Calculated properties

[PET-MAD-S 1.6 (machine-learned potential)] AuAlS3 [No. 9]: heat of formation = -0.5 eV/atom
[revPBE] CuGaC2O6 [No. 148] (remark: doubtful: it includes the strain energy of another functional's geometry): heat of formation = -1.2 eV/atom